Simulation summary

HSE06-D3(BJ)//r2SCAN+rVV10 run on amorphous AlOF model, reaction Al* + 3 F* + 2 PMe3(g) → Al vacancy + AlF3(PMe3)2(g) at a top Al atom (originally bonded to 4 F and 2 O), for a reconstructed variant of the surface, lateral cell area 1.39 nm² (remark: not checked against measurements; one site of one small amorphous model) finished: overall reaction energy per atom removed = 2.98 eV
ωB97M-V//r2SCAN+rVV10 run on crystalline ZnO in P63mc, etch reaction ZnO(s) + 2 HCl(g) + 2 PEt3(g) → ZnCl2(PEt3)2(g) + H2O(g) (remark: only r2SCAN+rVV10 has a lab check's verdict) finished: overall reaction energy per atom removed = -2.25 eV
rev-vdW-DF2//r2SCAN+rVV10 run on crystalline AgCl in Fm-3m, etch reaction AgCl(s) + CH4(g) → Ag(CH3)(g) + HCl(g) (remark: only r2SCAN+rVV10 has a lab check's verdict) finished: overall reaction energy per atom removed = 3.33 eV
RPBE//r2SCAN+rVV10 run on crystalline PdCl₂ in Pnnm, etch reaction PdCl2(s) + TMEDA(g) → PdCl2(TMEDA)(g) (TMEDA = tetramethylethylenediamine) (remark: only r2SCAN+rVV10 has a lab check's verdict) finished: overall reaction energy per atom removed = -0.80 eV
RPBE//r2SCAN+rVV10 run on fivefold site on the (100) surface of ScF₃, reaction Sc* + 3 F* + SiBr4(g) → Sc vacancy + ScF2Br(g) + SiFBr3(g) at a top Sc atom (originally bonded to 5 F), A = 1.62 nm² per surface cell (remark: r2SCAN+rVV10 missed its lab check on which materials etch; the vacancy's form may be peculiar to r2SCAN+rVV10) finished: overall reaction energy per atom removed = 4.29 eV
HSE06-D3(BJ)//r2SCAN+rVV10 run on crystalline InF₃ in R-3c, etch reaction InF3(s) + HNMe2(g) → InF2(NMe2)(g) + HF(g) (remark: only r2SCAN+rVV10 has a lab check's verdict) finished: overall reaction energy per atom removed = 3.65 eV
rev-vdW-DF2//r2SCAN+rVV10 run on amorphous HfF4, reaction Hf* + 4 F* + H(Me2amd)(g) → Hf vacancy + HfF3(Me2amd)(g) + HF(g) (Me2amd = N,N'-dimethylacetamidinate) at a top Hf atom (originally bonded to 6 F), 1.39 nm² cell (remark: r2SCAN+rVV10 missed its lab check on which materials etch; one site of one small amorphous model) finished: overall reaction energy per atom removed = 2.47 eV
RPBE//r2SCAN+rVV10 run on (101̄4) MgCl₂, reaction Mg* + 2 Cl* + 2 NMe3(g) → Mg vacancy + MgCl2(NMe3)2(g) at a top Mg atom (originally bonded to 5 Cl), A = 1.56 nm² per surface cell (remark: not checked against measurements) finished: overall reaction energy per atom removed = 0.34 eV